r2SCAN+rVV10 run on HNMe2 adsorbed on a free monolayer of MoS2, intact molecule, surface coverage 0.72 nm^-2 finished: shortest nonbonded distance from adsorbate N to surface S = 3.15 Å